Calculations on the neutral sulfur vacancy (site 2 of 3) in ordered Hf0.5Zr0.5S1.5Se0.5 [P3m1] (24-atom cell, from the pure elements) with PET-OMat-S+D3(BJ) (machine-learned potential) yield an E_f of 4.02 eV.